a-HfO2, reaction Hf-O + NH3 → Hf-NH2 + H-O of one molecule with one Hf-O bond, at one 3.55 Å bond picked for a low transition state, with the attacked Hf bonded to 6 O, and the leaving O to 3 Hf at angles of 85°, 95° and 126° to the bond, with the molecule beside it, before it reacts by r2SCAN+rVV10 (remark: a learned potential made the glass; other bonds change too) => r(Hf_attacked–O_leaving) 3.49 Å, Hf–N distance (attacked atom to the molecule's N) 2.43 Å, N–H distance (N from the molecule, H the transferred atom) 1.08 Å, interatomic distance between the departing O and the migrating H 2.54 Å